Computed values

## Ba4Sr2Ca5 (space group Pbam, orthorhombic)
r²SCAN results
average volume of barium atoms by Bader partitioning: 48.1 Å3
average volume of strontium atoms by Bader partitioning: 45.4 Å3
average volume of calcium atoms by Bader partitioning: 61.7 Å3

## VW5Al2 (space group P-4m2, tetragonal)
r²SCAN results
average volume of vanadium atoms by Bader partitioning: 10.6 Å3
average volume of tungsten atoms by Bader partitioning: 19.2 Å3
average volume of aluminum atoms by Bader partitioning: 6.8 Å3

## Cu2MgSiS4 (space group I-42m)
r²SCAN results
average volume of copper atoms by Bader partitioning: 13.9 Å3
average volume of magnesium atoms by Bader partitioning: 6.4 Å3
average volume of silicon atoms by Bader partitioning: 6.0 Å3
average volume of sulfur atoms by Bader partitioning: 27.1 Å3

## CaScZn2 (space group P4/mmm, tetragonal)
r²SCAN results
average volume of calcium atoms by Bader partitioning: 15.1 Å3
average volume of scandium atoms by Bader partitioning: 12.7 Å3
average volume of zinc atoms by Bader partitioning: 28.3 Å3